Simulation summary

crystal; case; method; remark; result
stannite Cu2CoSiS4; -; HSEsol; -; calculated E_gap 1.80 eV
gamma-TaNO; -1.6% uniaxial strain along [100]; DFT-PBEsol; doubtful; hole effective mass mh* harmonically averaged over directions 1.066 m0